Calculated properties

When SnAu2Cd (#225) is calculated with WC, the formation energy from the elements is -0.10 eV per atom.
We ran MACE-MPA-0 (machine-learned potential) on SnCuTe2 (#166) and found that its cell volume per atom is 25.9 Å^3/atom.
We ran HSE on Al4Mo2Y (#139) and found that its near-Fermi-level density of states (DOS, window half-width ≈ 0.2 eV) is 0.345 states/eV per atom.
We ran GGA-PBEsol on chalcopyrite TlCuTe2 (-1.5% (001) biaxial strain) and found that its theoretical electronic band gap is 0.00 eV. Experiment gives unstrained TlCuTe2 (phase not stated) a band gap of 0.9 eV.